Computed values

1.3×10²¹ cm⁻³ S-doped SiC (polytype 4H, P63mc, Si-site dopant fraction 2.78%), ordered neutral dopants, h site next to 4 C, undoped-host r2SCAN lattice, site symmetry Cs, no SOC; LAK on r2SCAN geometries (remark: not checked against measurements; another form is close in energy, and other methods may prefer it); doping-induced shift of the lowest level of the split conduction band edge: -1.587 eV; spectral weight of the lowest CBM-derived level: 9 %; energy shift on doping of the second-lowest component of the split conduction band minimum: -0.101 eV; unfolding weight of the second CBM sublevel in order of increasing energy: 13 %; ΔE on doping (3rd-lowest sublevel of the split CB edge): -0.002 eV; percentage spectral weight of the third-lowest split CBM level: 51 %
In-doped ZnSe (F-43m, 3.4×10²⁰ cm⁻³, 1.56% of Zn sites substituted), periodically repeated neutral dopants, lattice constants fixed at the undoped r2SCAN values, no SOC; TASK on r2SCAN geometries (remark: not checked against measurements; its carriers are neither clearly free nor bound; the conduction band edge is ill-defined); energy change from undoped to doped crystal for the lowest majority-spin sublevel of the conduction band minimum: -0.241 eV; spectral weight (lowest level of the split CB edge, majority spin): 62 %; majority-spin energy shift due to doping of the second-lowest-lying level of the split conduction band bottom: 0.240 eV; majority-spin weight of the second-lowest level split from the CBM: 37 %
Te-doped 2H-MoS2 (P63/mmc) with 2.08% of S sites substituted (7.7×10²⁰ cm⁻³), bulk layered material, ordered neutral dopants, lattice constants fixed at pristine r2SCAN+rVV10 values, SOC neglected; HSE06 on r2SCAN+rVV10 geometries (remark: not checked against measurements); doping-induced shift of the lowest level of the split conduction band edge: -0.047 eV; spectral weight of the lowest CBM-derived level: 80 %; energy shift on doping of the second-lowest component of the split conduction band minimum: 0.042 eV; unfolding weight of the second CBM sublevel in order of increasing energy: 17 %
N-doped InP (F-43m, 6.1×10²⁰ cm⁻³, 3.12% of P sites substituted), periodically repeated neutral impurity, at the pure host's r2SCAN+rVV10 lattice constants, SOC not included; HSE06 on r2SCAN geometries (remark: not checked against measurements); doping-induced shift of the lowest level of the split conduction band edge: -0.380 eV; spectral weight of the lowest CBM-derived level: 75 %; energy shift on doping of the second-lowest component of the split conduction band minimum: 0.567 eV; unfolding weight of the second CBM sublevel in order of increasing energy: 19 %
2H-MoSe2 (P63/mmc) with Br on 1% of the Se sites (3.2×10²⁰ cm⁻³), bulk layered crystal, periodic array of neutral dopants, at the undoped r2SCAN+rVV10 lattice, no spin-orbit coupling; TASK on r2SCAN+rVV10 geometries (remark: not checked against measurements; its carriers are neither clearly free nor bound; the conduction band edge is ill-defined); energy change from undoped to doped crystal for the lowest majority-spin sublevel of the conduction band minimum: -0.132 eV; spectral weight (lowest level of the split CB edge, majority spin): 36 %; majority-spin energy shift due to doping of the second-lowest-lying level of the split conduction band bottom: -0.001 eV; majority-spin weight of the second-lowest level split from the CBM: 48 %; doping-induced shift of the third-lowest level into which the conduction band edge splits, majority spin: 0.078 eV; majority-spin spectral weight of the third-lowest level of the split bottom of the conduction band: 8 %
O-doped 2H-MoS2 (P63/mmc) with 2.08% of S sites substituted (7.7×10²⁰ cm⁻³), bulk layered material, ordered neutral dopants, lattice constants fixed at pristine r2SCAN+rVV10 values, SOC neglected; r2SCAN on r2SCAN+rVV10 geometries (remark: not checked against measurements); doping-induced shift of the lowest level of the split conduction band edge: -0.019 eV; spectral weight of the lowest CBM-derived level: 9 %; energy shift on doping of the second-lowest component of the split conduction band minimum: 0.036 eV; unfolding weight of the second CBM sublevel in order of increasing energy: 88 %
BAs (F-43m) with O on 6.25% of the As sites (2.3×10²¹ cm⁻³), periodic array of neutral dopants, at the undoped r2SCAN lattice, site symmetry mm2, no spin-orbit coupling; LAK on r2SCAN geometries (remark: not checked against measurements; the conduction band edge is ill-defined); doping-induced energy shift of the lowest sublevel of the split minority-spin conduction band minimum: -0.335 eV; spectral weight of the lowest minority-spin CBM-derived level: 40 %; change in energy with doping of the next-to-lowest level split from the bottom of the conduction band, for minority spin: 0.404 eV; spectral weight of the second-lowest CBM-derived level (minority spin): 10 %; minority-spin shift of the third-lowest conduction-band-edge sublevel upon doping: 0.619 eV; minority-spin spectral weight of the third-lowest level of the split bottom of the conduction band: 39 %
tin-doped R3m InGaZnO4 with a dopant concentration of 3.1×10²¹ cm⁻³ (25% of the zinc sites), Ga and Zn ordered into separate layers, periodic C1h impurity centers in the neutral charge state, lattice vectors from r2SCAN before doping, SOC off; TASK on r2SCAN geometries (remark: not checked against measurements; the host is distorted throughout the cell; another form is close in energy, and other methods may prefer it; the conduction band edge is ill-defined); doping-induced shift of the lowest level of the split conduction band edge: -1.258 eV; spectral weight of the lowest CBM-derived level: 60 %; energy shift on doping of the second-lowest component of the split conduction band minimum: 1.237 eV; unfolding weight of the second CBM sublevel in order of increasing energy: 36 %
rhenium-doped R3m InGaZnO4 with a dopant concentration of 1.4×10²¹ cm⁻³ (11.1% of the gallium sites), Ga and Zn ordered into separate layers, periodic C1h impurity centers in the neutral charge state, lattice vectors from r2SCAN before doping, SOC off; HSE06 on r2SCAN geometries (remark: not checked against measurements; another form is close in energy, and other methods may prefer it); energy change from undoped to doped crystal for the lowest majority-spin sublevel of the conduction band minimum: -1.225 eV; spectral weight (lowest level of the split CB edge, majority spin): 16 %; majority-spin energy shift due to doping of the second-lowest-lying level of the split conduction band bottom: 0.226 eV; majority-spin weight of the second-lowest level split from the CBM: 82 %
3C-SiC (space group F-43m) doped with 3.0×10²¹ cm⁻³ Ti occupying 6.25% of the C sites, periodic doping, neutral charge state, lattice vectors held at pristine r2SCAN values, 3m symmetry at the dopant, SOC off; TASK on r2SCAN geometries (remark: not checked against measurements; the conduction band edge is ill-defined); doping-induced shift of the lowest level of the split conduction band edge: -0.822 eV; spectral weight of the lowest CBM-derived level: 33 %; energy shift on doping of the second-lowest component of the split conduction band minimum: 0.434 eV; unfolding weight of the second CBM sublevel in order of increasing energy: 45 %
cubic SrTiO3 (Pm-3m) with Nb on 12.5% of the Ti sites (2.1×10²¹ cm⁻³), periodic array of neutral dopants, at the undoped r2SCAN lattice, no spin-orbit coupling; LAK on r2SCAN geometries (remark: not checked against measurements; forms that distort the whole host were lower); doping-induced shift of the lowest level of the split conduction band edge: -0.024 eV; spectral weight of the lowest CBM-derived level: 87 %; energy shift on doping of the second-lowest component of the split conduction band minimum: 0.221 eV; unfolding weight of the second CBM sublevel in order of increasing energy: 12 %
AlP:C (F-43m, [C] = 1.5×10²¹ cm⁻³, 6.25% of the Al sublattice), periodically repeated neutral dopants, lattice constants fixed at the undoped r2SCAN values, no SOC; LAK on r2SCAN geometries (remark: not checked against measurements); energy change from undoped to doped crystal for the lowest majority-spin sublevel of the conduction band minimum: -0.044 eV; spectral weight (lowest level of the split CB edge, majority spin): 90 %; majority-spin energy shift due to doping of the second-lowest-lying level of the split conduction band bottom: 1.443 eV; majority-spin weight of the second-lowest level split from the CBM: 8 %
lead-doped R3m InGaZnO4 with a dopant concentration of 1.4×10²¹ cm⁻³ (11.1% of the zinc sites), periodically doped crystal, Ga and Zn segregated by layer, neutral dopants, cell held at the pristine r2SCAN size and shape, no spin-orbit interaction; TASK on r2SCAN geometries (remark: not checked against measurements; the conduction band edge is ill-defined); doping-induced shift of the lowest level of the split conduction band edge: -1.677 eV; spectral weight of the lowest CBM-derived level: 27 %; energy shift on doping of the second-lowest component of the split conduction band minimum: 0.406 eV; unfolding weight of the second CBM sublevel in order of increasing energy: 72 %
Cl-doped 2H-WSe2 (P63/mmc) with 2.08% of Se sites substituted (6.7×10²⁰ cm⁻³), bulk layered material, ordered neutral dopants, lattice constants fixed at pristine r2SCAN+rVV10 values, SOC neglected; LAK on r2SCAN+rVV10 geometries (remark: not checked against measurements); energy change from undoped to doped crystal for the lowest majority-spin sublevel of the conduction band minimum: -0.150 eV; spectral weight (lowest level of the split CB edge, majority spin): 39 %; majority-spin energy shift due to doping of the second-lowest-lying level of the split conduction band bottom: -0.056 eV; majority-spin weight of the second-lowest level split from the CBM: 8 %; doping-induced shift of the third-lowest level into which the conduction band edge splits, majority spin: -0.012 eV; majority-spin spectral weight of the third-lowest level of the split bottom of the conduction band: 40 %
SiGe (F-43m) with S on 1.56% of the Si sites (3.7×10²⁰ cm⁻³), ordered alloy, periodic array of neutral dopants, at the undoped r2SCAN lattice, site symmetry -43m, no spin-orbit coupling; LAK on r2SCAN geometries (remark: not checked against measurements; another form is close in energy, and other methods may prefer it; its carriers are neither clearly free nor bound; the conduction band edge is ill-defined); doping-induced shift of the lowest level of the split conduction band edge: -0.277 eV; spectral weight of the lowest CBM-derived level: 24 %; energy shift on doping of the second-lowest component of the split conduction band minimum: 0.006 eV; unfolding weight of the second CBM sublevel in order of increasing energy: 44 %; ΔE on doping (3rd-lowest sublevel of the split CB edge): 0.123 eV; percentage spectral weight of the third-lowest split CBM level: 30 %
substitutionally doped 2H-MoSe2 (P63/mmc, Te on Se, site fraction 6.25%, N_Te = 2.0×10²¹ cm⁻³), bulk layered material, ordered neutral dopants, lattice constants fixed at pristine r2SCAN+rVV10 values, SOC neglected; HSE06 on r2SCAN+rVV10 geometries (remark: not checked against measurements); doping-induced shift of the lowest level of the split conduction band edge: -0.050 eV; spectral weight of the lowest CBM-derived level: 85 %; energy shift on doping of the second-lowest component of the split conduction band minimum: 0.034 eV; unfolding weight of the second CBM sublevel in order of increasing energy: 8 %
B-doped InP (F-43m, 3.1×10²⁰ cm⁻³, 1.56% of In sites substituted), periodically repeated neutral impurity, at the pure host's r2SCAN+rVV10 lattice constants, SOC not included; TASK on r2SCAN geometries (remark: not checked against measurements); doping-induced shift of the lowest level of the split conduction band edge: -0.137 eV; spectral weight of the lowest CBM-derived level: 83 %; energy shift on doping of the second-lowest component of the split conduction band minimum: 0.376 eV; unfolding weight of the second CBM sublevel in order of increasing energy: 14 %
Ce-doped cubic SrTiO3 (Pm-3m) with 12.5% of the Ti sites substituted (2.1×10²¹ cm⁻³), periodically repeated neutral dopants, lattice constants fixed at the undoped r2SCAN values, no SOC; HSE06 on r2SCAN geometries (remark: not checked against measurements; forms that distort the whole host were lower); doping-induced shift of the lowest level of the split conduction band edge: 0.088 eV; spectral weight of the lowest CBM-derived level: 67 %; energy shift on doping of the second-lowest component of the split conduction band minimum: 0.721 eV; unfolding weight of the second CBM sublevel in order of increasing energy: 29 %
Zn-doped GaSb (F-43m, 5.5×10²⁰ cm⁻³, 3.12% of Ga sites substituted), periodically repeated neutral impurity, at the pure host's r2SCAN+rVV10 lattice constants, SOC not included; LAK on r2SCAN geometries (remark: not checked against measurements); doping-induced shift of the lowest level of the split conduction band edge: 0.044 eV; spectral weight of the lowest CBM-derived level: 89 %; energy shift on doping of the second-lowest component of the split conduction band minimum: 0.255 eV; unfolding weight of the second CBM sublevel in order of increasing energy: 8 %
substitutionally doped 2H-MoTe2 (P63/mmc, N on Te, site fraction 6.25%, N_N = 1.6×10²¹ cm⁻³), bulk layered material, ordered neutral dopants, lattice constants fixed at pristine r2SCAN+rVV10 values, SOC neglected; TASK on r2SCAN+rVV10 geometries (remark: not checked against measurements); doping-induced shift of the lowest level of the split conduction band edge: 0.137 eV; spectral weight of the lowest CBM-derived level: 59 %; energy shift on doping of the second-lowest component of the split conduction band minimum: 0.308 eV; unfolding weight of the second CBM sublevel in order of increasing energy: 7 %
selenium-doped P6₃mc AlN with 1.39% substitution on the nitrogen sublattice (6.7×10²⁰ dopant atoms/cm³), periodic array of neutral dopants, undoped r2SCAN lattice, site symmetry m, no SOC; LAK on r2SCAN geometries (remark: not checked against measurements); energy change from undoped to doped crystal for the lowest majority-spin sublevel of the conduction band minimum: -1.437 eV; spectral weight (lowest level of the split CB edge, majority spin): 9 %; majority-spin energy shift due to doping of the second-lowest-lying level of the split conduction band bottom: 0.079 eV; majority-spin weight of the second-lowest level split from the CBM: 86 %
hexagonal ZnO (P63mc) with Re substituting for 2.78% of the Zn atoms (1.2×10²¹ cm⁻³), periodic charge-neutral dopants, lattice of the undoped crystal from r2SCAN, site point group 1, no spin-orbit coupling; r2SCAN (remark: not checked against measurements; another form is close in energy, and other methods may prefer it; the conduction band edge is ill-defined); energy change from undoped to doped crystal for the lowest majority-spin sublevel of the conduction band minimum: -0.683 eV; spectral weight (lowest level of the split CB edge, majority spin): 43 %; majority-spin energy shift due to doping of the second-lowest-lying level of the split conduction band bottom: 0.632 eV; majority-spin weight of the second-lowest level split from the CBM: 45 %
monoclinic β polymorph of Ga2O3 (C2/m) with Ga-site Re doping (site fraction 4.17%, dopant density 1.6×10²¹/cm³), periodically repeated neutral dopants, site with 6 O neighbors and point symmetry m, r2SCAN lattice constants of the pristine host, no SOC; TASK on r2SCAN geometries (remark: not checked against measurements; dopant states pin the Fermi level, so the carrier count is an estimate); doping-induced energy shift of the lowest sublevel of the split minority-spin conduction band minimum: 0.017 eV; spectral weight of the lowest minority-spin CBM-derived level: 57 %; change in energy with doping of the next-to-lowest level split from the bottom of the conduction band, for minority spin: 0.204 eV; spectral weight of the second-lowest CBM-derived level (minority spin): 41 %
Br-doped ZnTe (F-43m, 5.6×10²⁰ cm⁻³, 3.12% of Te sites substituted), periodically repeated neutral impurity, at the pure host's r2SCAN+rVV10 lattice constants, SOC not included; TASK on r2SCAN geometries (remark: not checked against measurements); doping-induced shift of the lowest level of the split conduction band edge: -0.247 eV; spectral weight of the lowest CBM-derived level: 66 %; energy shift on doping of the second-lowest component of the split conduction band minimum: 0.107 eV; unfolding weight of the second CBM sublevel in order of increasing energy: 30 %